Calculated properties

| Formula | Case | Functional | Remark | Result |
|---|---|---|---|---|
| amorphous 1:1:4 indium-gallium-zinc oxide | 11 O atoms (those within 4 Å of the defect) at an O vacancy holding one H (charge +1; as H on metal; the missing O was bonded to 2 Ga and 2 Zn; nearest metals Ga at 1.8 Å, Ga at 1.9 Å, Zn at 2.5 Å, Zn at 2.7 Å and Zn at 3.3 Å) | r2SCAN | not checked against measurements; a learned potential made the glass; includes a lasting rearrangement of the glass; without the cell's charged background, about 0.2 eV higher per unit of positive charge | mean initial-state chemical shift in O 1s binding energy with respect to the same sites in the defect-free host 0.09 eV |
| hydroxylated monoclinic ZrO2(001), with 7.5 bridging OH per nm² | band of the bend of OH bonded to two Zr (the 3rd highest in wavenumber of 4 such; 3 modes per cell) at the reacting site after the step O-H* + MoO2Cl2 → O-MoO2Cl* + HCl, 1.1 nm² cell | PBEsol | not checked against measurements; the product may have lower forms | IR intensity per cell from the dynamic dipole normal to the surface 16 km/mol |
| cubic aluminum monophosphide | hydrogen interstitial, charge -1, no free-carrier scattering, 1e20 defects/cm³ | PBEsol (partly with r2SCAN force constants) + T-matrix and Boltzmann transport | the same calculation in r2SCAN missed its lab check on dopants that give free carriers; the defect's scattering is probably a little low; rough, as an atom is too loosely held to be harmonic | phonon thermal conductivity at room temperature including only the defect's force-constant perturbation and not its mass 37.9 W/(m K) |
| chlorinated m-HfO2(-111), Cl areal density 9.2 × 10¹⁴ cm⁻² | ligand transfer Cl* + Htfac → tfac* + HCl (tfac = trifluoroacetylacetonate), which hands tfac to a top Hf atom (originally bonded to 4 O and 3 Cl), 1.31 nm² cell | ωB97M-V//r2SCAN+rVV10 | r2SCAN+rVV10 missed its lab check on barriers; a higher saddle may lie on the way; a lower path may exist; includes the strain of a crowded layer | activation barrier relative to the adsorbed state 1.55 eV; ETS − E_separated reactants 0.93 eV; highest overall barrier between any state and a later state, with the desorption step counted 1.55 eV |